compound  case  method  remark  result
gaseous SnCl3Br  name: bromotrichlorotin  ωB97M-V without VV10//ωB97X-D3(BJ)  -  electric dipole moment 0.54 D
gaseous BBr3  -  PBE0-D3(BJ)  -  molecular dipole moment 0.00 D; highest occupied molecular orbital (HOMO) energy -8.27 eV; computed HOMO-LUMO energy gap 6.20 eV; zero point energy 15.8 kJ mol⁻¹; S° at T = 298 K 324 J/(mol K); wavenumber of the strongest IR-active mode in the harmonic approximation 834 1/cm
gaseous Y(C5Me5)3  -  PBE0-D3(BJ)  -  molecular dipole moment 0.04 D; highest occupied molecular orbital (HOMO) energy -4.67 eV; computed HOMO-LUMO energy gap 3.67 eV; zero point energy 1754.3 kJ mol⁻¹; S° at T = 298 K 922 J/(mol K); wavenumber of the strongest IR-active mode in the harmonic approximation 3036 1/cm
gaseous Pd(PF3)  name: (trifluorophosphine)palladium  ωB97M-V without VV10//ωB97X-D3(BJ)  -  electric dipole moment 3.24 D
gaseous MeCpH  MeCpH: 1-methylcyclopentadiene  PBE0-D3(BJ)  -  μ 0.77 D; highest occupied molecular orbital energy -6.04 eV; computed HOMO–LUMO energy gap 5.59 eV; zero-point vibration energy 316.7 kJ mol⁻¹; standard-state entropy at 298 K 313 J/(mol K)
gaseous NbO2F  name: fluorodioxoniobium  ωB97M-V without VV10//ωB97X-D3(BJ)  -  electric dipole moment 4.50 D
an isolated pair of neutral Mn and Cu atoms  lowest electronic state found, positive if the Cu end is positive  scalar-relativistic r2SCAN  -  dipole at 0.6 Å internuclear separation -2.14 D; dipole at 0.7 Å internuclear separation -2.84 D; dipole at 0.8 Å internuclear separation -3.29 D; dipole at 0.9 Å internuclear separation -3.63 D; dipole at 1 Å internuclear separation -3.57 D; dipole at 1.1 Å internuclear separation -3.25 D
gaseous [V(CF3)4]2  -  PBE0-D3(BJ)  a ground state's spin is unsure  molecular dipole moment 3.38 D; highest occupied molecular orbital (HOMO) energy -8.94 eV; computed HOMO-LUMO energy gap 5.14 eV; zero point energy 290.7 kJ mol⁻¹; S° at T = 298 K 899 J/(mol K); wavenumber of the strongest IR-active mode in the harmonic approximation 1277 1/cm
gaseous Rh(hfac)(CO)2  hfac: hexafluoroacetylacetonato  PBE0-D3(BJ)  -  molecular dipole moment 0.53 D; highest occupied molecular orbital (HOMO) energy -7.58 eV; computed HOMO-LUMO energy gap 4.64 eV; zero point energy 224.3 kJ mol⁻¹; S° at T = 298 K 555 J/(mol K); wavenumber of the strongest IR-active mode in the harmonic approximation 2137 1/cm
isolated neutral Se–Ba diatomic system  lowest state found, a positive value means Ba is the positive end of the dipole  scalar-relativistic r2SCAN  -  dipole at 2.2 Å internuclear separation 7.08 D; dipole at 2.4 Å internuclear separation 8.94 D
gaseous Nb(NEt2)5  from the crystal with space group P1, 3 formula units per primitive cell  rev-vdW-DF2  -  electric dipole moment 0.02 D; mean Nb–N bond distance 2.048 Å
gaseous InCl2(NHtBu)  -  PBE0-D3(BJ)  -  molecular dipole moment 3.68 D; highest occupied molecular orbital (HOMO) energy -7.26 eV; computed HOMO-LUMO energy gap 5.30 eV; zero point energy 367.1 kJ mol⁻¹; S° at T = 298 K 460 J/(mol K); wavenumber of the strongest IR-active mode in the harmonic approximation 1248 1/cm